Calculated properties

## C at the Σ5 (001) twist grain boundary in bcc Mo, one segregated atom for every 0.99 nm² of boundary
r2SCAN results
remark: this method missed its lab check
segregation energy from an interstitial site in bulk Mo (negative if bound) (most stable site): -2.97 eV

## tungsten (110) (clean starting surface, added hydrogen coverage 28.3 nm⁻²), recoil ejection of H from the surface, T = 0 K, cell area A = 0.85 nm², E_recoil = 2.563 eV, outward and ⊥ surface, outermost H bound to 1 surface W, single trajectory
r²SCAN molecular dynamics results
force pulling the H back (at 2.6 fs): 2.43 eV/Å
force pulling the H back (at 6.39 fs): 1.20 eV/Å
force pulling the H back (at 12.83 fs): 0.31 eV/Å
force pulling the H back (at 22.17 fs): 0.09 eV/Å
force pulling the H back (at 31.54 fs): 0.04 eV/Å

## orthorhombic disilicon dinitride oxide in Cmc21, oxygen-on-nitrogen antisite neighboring an oxygen-on-nitrogen antisite, ground-state structure at each charge state q
DD-r²SCAN results
remark: not checked against measurements
lowest principal value of the elastic dipole (positive if it expands the crystal) (charge -2, Fermi level at the valence band top): 1.3 eV
middle principal value of the elastic dipole (positive if it expands the crystal) (charge -2, Fermi level at the valence band top): 9.9 eV
highest principal value of the elastic dipole (positive if it expands the crystal) (charge -2, Fermi level at the valence band top): 17.0 eV

## α-quartz silicon(IV) oxide, silicon monovacancy neighboring carbon substituting for silicon, q = 0, point group C1
r2SCAN results
remark: may depend on the cell's size and k-points
mean distance from C to 3 O neighbours (for the defect's C): 1.375 Å
bond length O-O (the shortest at the defect): 1.411 Å
net spin moment: 0 μB

## TiN(111) capped by 1 ML O in the next-layer N positions, with one in three O bearing H, reaction O-H* + Hf(NMe2)4 → O-Hf(NMe2)3* + HNMe2 (Hf(NMe2)4 = tetrakis(dimethylamido)hafnium) at a full inhibitor layer of trimethoxy(propyl)silane (bound by Si(nPr)(OMe)3 + H* → SiC5H13O2* + CH4O; 1.8 per nm²), surface cell area 1.62 nm²
r²SCAN+rVV10 results
remark: not checked against measurements; a surface atom is drawn up, over an unknown barrier; the separated products may be too high
reaction energy (from the separated reactants to the separated products): -0.28 eV

## surface reaction Al(C2H5)2* + RhCl(PF3)2* ⟶ Al(C2H5)2Cl* + Rh(PF3)2* on the Al/Rh-terminated RhAl(110) slab
harmonic transition-state theory on rev-vdW-DF2 results
remark: this method missed its lab check on barriers; only an estimate, as no saddle converged
log10 of the forward rate constant in s⁻¹ (200 °C, per site at unit coverages): 9.5
log10 of the forward rate constant in s⁻¹ (300 °C, per site at unit coverages): 10.0
log10 of the forward rate constant in s⁻¹ (400 °C, per site at unit coverages): 10.4
log10 of the backward rate constant in s⁻¹ (300 °C, per site at unit coverages): 2.6

## Cl-Si(100)(2×1) with one Si-Cl bond on each dimer atom, one impact of a neutral 35 eV Ar atom, incident along the normal, on a line that passes 1.91 Å from Si 1.2 Å below the top and 0.14 Å from Si 2.5 Å below the top, slab at 0 K, depths below the host's highest atom, negative above it
r²SCAN molecular dynamics results
remark: the slab is thin for this impact; one trajectory, not a mean
depth of the projectile (at 31.4 fs): -0.66 Å
depth of the projectile (at 36.5 fs): -0.01 Å
depth of the projectile (at 48.7 fs): 1.24 Å
depth of the projectile (at 89.1 fs): 1.94 Å
depth of the projectile (at 254.7 fs): 3.21 Å
depth of the projectile (at 380.7 fs): 4.00 Å

## gas-phase dissociative electron attachment e⁻ + SiMe2(NEtMe) → SiMe2 + NEtMe⁻
ωB97M-V//ωB97X-D3(BJ) results
remark: not checked against measurements
thermochemical threshold energy at 0 K: 2.17 eV

## amorphous HfO2 with 6.7 OH per nm², reaction Hf(NMe2)4 → HfC8H24N4(H)* (in which the surface's O-H bond parts, with what it took from the surface in brackets; Hf(NMe2)4 = tetrakis(dimethylamido)hafnium) at a full inhibitor layer of acetylacetone (enol) (bound by Hacac + OH* → C5H7O2* + H2O; 3.3 per nm²), less one molecule per cell,, 1.19 nm² cell, gas at 10 Pa
transition-state theory on ωB97M-V//r²SCAN+rVV10 results
remark: not checked against measurements; from a constrained structure, not a true saddle; one patch of a glass that a learned potential made; the product can fall back, so it assumes a further step that takes 1 s; the top may be a constrained point on the way into the layer; with estimated vibrations
log10 of the net rate per site in s⁻¹, ignoring competing reactions (150 °C): -12.6
log10 of the net rate per site in s⁻¹, ignoring competing reactions (250 °C): -14.2
log10 of the net rate per site in s⁻¹, ignoring competing reactions (350 °C): -15.2

## tetragonal zirconium(IV) oxide in P42/nmc, molybdenum substituting for zirconium
HSE06 results
emission width at 300 K (electron capture at charge +2): 0.75 eV

## wurtzite GaN co-doped with Mg (25% of cation sites) and W (8.33% of cation sites), fully relaxed, single Ga32Mg12W4N48 SQS, single domain
HSE06 results
remark: not checked against measurements
piezoelectric constant e33: 0.91 C/m²
piezoelectric constant e31: -0.32 C/m²
piezoelectric constant e15: -0.22 C/m²
piezoelectric constant e31,f of a clamped film: -0.62 C/m²

## bond-breaking step that turns adsorbed CH3CCH2 into adsorbed CH3CCH plus hydrogen adatom on Ni/Si-terminated NiSi(111)
harmonic transition-state theory on r²SCAN+rVV10//rev-vdW-DF2 results
remark: the same calculation in rev-vdW-DF2 missed its lab check on barriers
log10 of the forward rate constant in s⁻¹ (200 °C): -0.3
log10 of the forward rate constant in s⁻¹ (300 °C): 2.2
log10 of the forward rate constant in s⁻¹ (400 °C): 3.9
log10 of the backward rate constant in s⁻¹ (300 °C, per site at unit coverages): 1.6